At the rev-vdW-DF2 level, Mo(CO)2(NO) adsorbed on Mo(321) (remark: some starts fell apart, so it may be short-lived) shows a shortest bond from adsorbate Mo to surface Mo of 2.62 Å, a shortest bond from adsorbate C to surface Mo of 2.24 Å, a shortest bond from adsorbate O to surface Mo of 2.09 Å, a shortest bond from adsorbate N to surface Mo of 2.09 Å, a longest Mo-C bond length within the adsorbate of 2.15 Å and a longest C-O bond length within the adsorbate of 1.41 Å.